First-principles data

According to BEEF-vdW, ordered Ti$_{0.5}$Zr$_{0.5}$S$_{0.5}$Se$_{1.5}$ in P3m1 has an E$_{form}$ of -1.1 eV per atom. At the hybrid DFT (HSE06) level, Ga$_{4}$HgSb$_{4}$Te in R3m (-1% uniaxial strain along [11-20]) shows a theoretical energy band gap of 0.5 eV. At the DFT (r2SCAN) level, Au2CrInO4 in C2/m (remark: not the ground state) shows a mean atomic volume of 13 Å3/atom. According to PET-MAD-S 1.6+D3(BJ) (machine-learned potential), AlLi$_{2}$NaF$_{6}$ in R$\bar{3}$ has a K$_{0}$ of 69 GPa.